## the aqueous cleavage of the In-Sb bond of InCl2(H2O)-SbH2 (a cluster model of InSb) by H3PO4, 3 further explicit waters, etchant at 1 mol/L, a path on which the metal first binds the new group
ωB97M-V/SMD//B3LYP-D4 results
remark: this method missed its lab check; includes the metal's uptake of water; the metal may hold too few waters
electronic energy of the exit-channel complex relative to the separated-reactant asymptote: -23.5 kJ mol⁻¹

## O-covered Mo(110) (0.50 ML, threefold sites, 2×1), Cl atom (bonded to Mo; one of 2 alike) of intact adsorbed MoO2Cl2, adsorbate coverage of 0.89 per nm²
r²SCAN on r²SCAN+rVV10 geometries results
remark: partly dissociated, with a bond stretched by over 18%
Bader effective charge of chlorine in the ground state: -0.46 e
final-state partial charge on Cl from Bader analysis, including the charge of the core hole: 0.06 e
Bader electron gain ΔN of the adsorbate in response to core ionization (overestimates the transferred charge): 0.72
range of initial-state Cl 2p3/2 core-level shifts among like atoms (max − min): 0.12 eV

## gaseous Ga(CF3)⁺, doublet, cation of: (trifluoromethyl)gallium
ωB97X-D3(BJ) results
r(Ga-C): 2.569 Å

## beta-MoTe<sub>2</sub>, r²SCAN geometry, b < a < c setting
PBEsol + Boltzmann transport with a constant relaxation time results
remark: the same calculation in r2SCAN missed its lab check on Hall coefficients for a constant mean free path; without dispersion, so weakly bound layers or chains may lie too far apart; so anisotropic that a polycrystal's value can lie far from the mean
direction-averaged ordinary low-field Hall coefficient R<sub>H</sub> at 295 K (negative for electrons): -52.2 ×10⁻¹⁰ m³/C

## F at an interstitial site in low-density amorphous InGaZnO<sub>4</sub>, ρ = 5.53 g cm⁻³, fluoride site at q = -1, bond lengths F–Zn 2.02 Å and F–In 2.31 Å, E<sub>F</sub> at the CBM, referenced to ½F<sub>2</sub>
HISS results
remark: a learned potential made the glass; not checked against measurements; one site in one model
formation energy of the defect in the -1 charge state: -4.69 eV

## solid Ga2(OSiMe3)2Cl4, molecular solid, P21/c, 2 f.u. per primitive cell, assumed isostructural with the aluminum analogue
rev-vdW-DF2 results
mean distance between bonded gallium and chlorine atoms: 2.149 Å
mean distance between bonded gallium and oxygen atoms: 1.914 Å
mean bridged Ga-Ga distance: 2.859 Å
min. intermol. Cl-H dist.: 2.79 Å
min. intermol. Cl-C dist.: 3.65 Å
min. intermol. Cl-Si dist.: 4.12 Å

## the gas-phase ligand exchange Nb((CH3)3CN)(N(CH3)2)3 + AlH3 → NbH((CH3)3CN)(N(CH3)2)2 + AlH2(N(CH3)2)
PBE0-D3(BJ)//ωB97X-D3(BJ) results
remark: not checked against measurements
ΔH<sub>TS</sub> (298 K, singlet, step 2 of 2, vs. separated reactants): -120.9 kJ mol⁻¹

## the gas-phase dissociative ionization e⁻ + CF2I → CF2⁺ + I + 2 e⁻
PBE0-D3(BJ)//ωB97X-D3(BJ) results
remark: not checked against measurements
thermochemical threshold at 0 K: 12.23 eV

## Ru(EtCp)(dmpd) adsorbed on Ru(10-15), dmpd: 2,4-dimethylpentadienyl
r²SCAN+rVV10//rev-vdW-DF2 results
remark: the same calculation in rev-vdW-DF2 missed its lab check on binding energies
harmonic Gibbs free energy of adsorption at 10 Pa and 200 °C: -3.40 eV
harmonic Gibbs free energy of adsorption at 10 Pa and 300 °C: -3.12 eV
harmonic Gibbs free energy of adsorption at 10 Pa and 400 °C: -2.84 eV

## rhombohedral YOF, Si-for-F substitution
G0W0@r²SCAN + r²SCAN relaxation energies results
remark: the host's gap may be too narrow; not converged with the cell's size; not checked against measurements
acceptor level (0/-) above E<sub>v</sub>: 5.53 eV

## isolated atom of germanium, unrestricted Kohn–Sham, lowest solution located
scalar-relativistic r²SCAN results
net number of unpaired spins: 2
highest occupied orbital energy: -4.69 eV

## Si(100)-(2×1):H surface (initially one H per dimer atom) with HF added at a coverage of 3.4 nm⁻², recoil ejection of SiF3 from the surface, SiF<sub>3</sub> with 1 Si-Si bond to the surface given a translational kick straight out along the normal, its Si starting 1.08 Å under the highest atom, in a 1.18 nm² cell at 0 K
r2SCAN results
remark: this method missed its lab check on differences between elements' cohesive energies
frozen-geometry removal energy E<sub>rem</sub> of neutral SiF<sub>3</sub>: 3.20 eV

## amorphous HfO2 with 6.7 OH per nm², reaction HfCp2Me2 → Hf(C5H5)2Me* + Me* (HfCp2Me2 = bis(cyclopentadienyl)dimethylhafnium), 1.19 nm² cell
rev-vdW-DF2//r²SCAN+rVV10 results
remark: r2SCAN+rVV10 missed its lab check on barriers; a lower path may exist; one patch of a glass that a learned potential made
E<sub>a</sub> from the adsorbed state: 1.38 eV
transition-state energy relative to the separated reactants: 0.37 eV

## freestanding (001)-oriented ZrO<sub>2</sub> thin film 7 cation layers thick, cut from the ferroelectric orthorhombic Pca2_1 phase, bulk polarization along c, pristine surfaces, named by the polarization of the unrelaxed slab
r²SCAN+rVV10 results
remark: not checked against measurements; the film left that phase as it relaxed, and what it became depends on the search
average metal–oxygen bond distance for O bonded to 2 cations at the positively poled surface: 2.03 Å
average net atomic charge (Bader) of oxygen with 2 cation neighbors at the polarization's positive face: -1.28 e
average metal–oxygen bond distance for O bonded to 3 cations at the positively poled surface: 2.10 Å
average net atomic charge (Bader) of oxygen with 3 cation neighbors at the polarization's positive face: -1.33 e

## initially bare α-Al2O3(0001), after replacing 5.1 O per nm² by 2 Cl each, 1.37 nm² cell
HSE06//r²SCAN+rVV10 results
remark: a rebuilt layer, which a real surface needn't reach
ΔE<sub>vac</sub> vs. the unmodified surface (referenced to the potential deep in the slab): 3.33 eV

## C diffusion along the Σ9 (114)[1-10] symmetric tilt grain boundary in bcc W
r2SCAN results
remark: this method missed its lab check
E<sub>a</sub> along [1-10], with any defect formation energy included: 1.70 eV
E<sub>a</sub> along [22-1], with any defect formation energy included: 3.89 eV
minimum activation energy over directions, referenced to bulk diffusion: 0.09 eV
lowest grain-boundary diffusion activation energy relative to bulk, including the segregation energy: -3.12 eV